Y2CF2 (space group P-3m1) by r2SCAN → elastic constant C33 185.7 GPa, elastic constant C44 87.15 GPa, Poisson's ratio (Hill average) 0.249, longitudinal speed of sound in a polycrystal 6.627 km/s, transverse speed of sound in a polycrystal 3.830 km/s, elastic Debye temperature 516.8 K